First-principles data

At the PBE0-D3(BJ) on r2SCAN+rVV10 geometries level, one triplet O2 molecule in normal-density SiO2 continuous random network generated by bond switching (at one cell's bottleneck, in a ring of 7 Si and 7 O atoms, centred 2.36 Å from the nearest atom of the undisturbed glass, closest contact O to O 2.48 Å) (remark: the same calculation in r2SCAN+rVV10 missed its lab check on average over such films; the glass is a bond-switching model; the search can miss sites where the gas takes an electron or reacts) shows a barrier to permeation (highest point of the easiest path through the glass, relative to the free gas) of 0.92 eV and a barrier to diffusion (highest point of the easiest path through the glass, relative to the lowest site) of 1.16 eV.
According to PBE0-D3(BJ) on r2SCAN+rVV10 geometries, one CO molecule in porous methylated silica glass (SiCOH) containing two CH3 groups per three Si (modeled by Si27C18O45H54) (at one cell's bottleneck, centred 3.02 Å from the nearest atom of the undisturbed glass, closest contact O to H 2.97 Å) (remark: not checked against measurements; the glass is a bond-switching model; a lower path may be missing; the top is approximate, as no saddle converged) has a barrier to permeation (highest point of the easiest path through the glass, relative to the free gas) of -0.13 eV and a barrier to diffusion (highest point of the easiest path through the glass, relative to the lowest site) of 0.09 eV.